We ran BEEF-vdW on rhombohedral AlFBrI [R3m] and found that its effective mass of electrons is 0.96 m_e.